Crystal & Space group & Case & Functional & Remark & Energy of substitution [eV] \\
\hline
MoRh$_6$Sn & P4/mmm & Bi$_{\mathrm{Sn}}$, 1 out of 4 & DFT-HSE06 & doubtful: it includes the strain energy of another functional's geometry & 1.19 \\
GeBiTe$_3$ & P-1 & Ga$_{\mathrm{Ge}}$, 1 out of 6 & DFT-HSE06 & doubtful: it includes the strain energy of another functional's geometry & -0.95 \\
ordered Mg$_{0.2}$Cd$_{0.4}$Hg$_{0.4}$Te & Cm & Au$_{\mathrm{Hg}}$ (site 1 of 2), 1 out of 6 & DFT-r2SCAN & - & 0.93 \\
Sr2SnO4 & Cmce & Hf substituting for Sn, 1 in 4 & r2SCAN+rVV10 & - & -5.58 \\
LaPdP & P6$_3$/mmc & Ag$_{\mathrm{Pd}}$, 1 out of 8 & DFT-HSE06 & doubtful: it includes the strain energy of another functional's geometry & 1.95 \\
FeCr$_2$Te$_4$ & C2/m & Bi$_{\mathrm{Te}}$ (5-fold site), 1 out of 16 & DFT-PBEsol & doubtful & 0.74 \\
MgCd$_3$Hg$_2$Te$_6$ & P1 & Ga$_{\mathrm{Hg}}$ (site 1 of 2), 1 out of 4 & DFT-r2SCAN & - & 0.32 \\
KCu$_3$Se$_2$ & C2/m & Mg$_{\mathrm{Cu}}$ (9-fold site), 1 out of 18 & DFT-PBEsol & - & -0.73 \\
Hf3ZrS7Se & P3m1 & Sb substituting for Hf (site 2 of 3), 1 in 12 & rVV10 & - & 4.25 \\
MgZn$_2$Te$_3$ & P2$_1$ & Al$_{\mathrm{Zn}}$ (site 1 of 2), 1 out of 8 & DFT-r2SCAN & - & 1.49 \\
NbRh$_2$Pd & P4/mmm & Au$_{\mathrm{Pd}}$, 1 out of 8 & DFT-PBEsol & - & 0.40 \\
rhombohedral LaGaO3 & R-3c & Cr substituting for Ga, 1 in 8 & DFT-r2SCAN & - & -1.07 \\
TiRuNiAl & F-43m & Cu$_{\mathrm{Ni}}$, 1 out of 8 & DFT-HSE06 & - & 0.79 \\
CaNiAgGe & P4/nmm & Ga$_{\mathrm{Ge}}$, 1 out of 8 & DFT (LDA) & doubtful: it includes the strain energy of another functional's geometry & 0.23 \\
B2 cobalt monosilicide & - & Au$_{\mathrm{Co}}$, 1 out of 16 & DFT-PBEsol & - & 3.28 \\
MoSTe & Pnma & N$_{\mathrm{S}}$, 1 out of 8 & optB88-vdW & doubtful: it includes the strain energy of another functional's geometry & 1.14 \\